DFT results

Cs2K2OsO4 (space group C2/m) by DFT-r2SCAN → electron band mass 2.15 mₑ
SiGeC2 (space group Pmn21) by DFT-HSE06 → electron band mass 0.35 mₑ
Cs$_{2}$H$_{2}$S$_{4}$Th (space group #2) by DFT-PBEsol (remark: doubtful) → electron band mass 0.75 mₑ
KNaPdS$_{2}$ (space group #36) by DFT-PBEsol → electron band mass 0.70 mₑ
Cs$_{3}$KNa$_{4}$Se$_{2}$Te$_{2}$ (space group #107) by DFT-PBEsol → electron band mass 0.23 mₑ
Ga2SnI6 (space group R3), sheet, 4 layers by DFT (LDA) → electron band mass 0.40 mₑ
Mg2HfTi3O10 (space group Cm) by DFT-r2SCAN (remark: doubtful) → electron band mass 2.86 mₑ
Bi4Sb2Se9 (space group C2/m) by BLYP+D3 → electron band mass 0.16 mₑ
KCl2F (space group P4/mmm) by DFT-PBEsol → electron band mass 0.48 mₑ
AuCl$_{6}$CsCuRb (space group #119) by DFT-PBEsol (remark: doubtful: the gap is so narrow that the bands may be inverted) → electron band mass 0.19 mₑ
InSSb (space group #8) by DFT-r2SCAN → electron band mass 0.21 mₑ
FeNb$_{2}$PtSn$_{2}$ (space group #122) by DFT-r2SCAN (remark: doubtful) → electron band mass 0.29 mₑ